| formula | symmetry | experiment | theory | remark | calculated E_gap [eV] |
|---|---|---|---|---|---|
| Bi3Sb5 | R3m | - | PBE0 | doubtful: the k-points may have missed a band edge, or a crossing of bands | 0.9 |
| Ba2InNbO6 | P4/mmm | - | revPBE | - | 0.3 |
| LaSbSc2O6 | R32 | - | GW (G0W0@PBE) | - | 1.8 |
| AlInN2 | P3m1 | Al0.5In0.5N (alloy, wurtzite, P63mc): optical gap 2.56 eV (film, sputtered on sapphire, degenerate n-type 10^20-10^21 cm-3, Burstein-Moss shifted) | HSE06 hybrid DFT | - | 2.0 |